| Formula | System | Functional | r_min(Re-Re) within the cluster [Å] | Shortest distance to a surface Co atom [Å] | net Bader charge of the cluster [e] | μ_spin(cluster), Hirshfeld [μB] | Cluster adhesion energy referenced to the unrelaxed gas-phase cluster in its supported shape (positive means bound) [eV] |
|---|---|---|---|---|---|---|---|
| adsorbed Re cluster of size n = 4 on Co(0001) | lowest-energy non-flat-lying structure | RPBE | 2.41 | 2.38 | 0.17 | 1.3 | 9.64 |